First-principles data

crystal; system; theory; remark; surface energy [J/m²]
akermanite MgCa2Si2O7; (102) surface plane; r2SCAN; perhaps lowered by a distortion; 1.09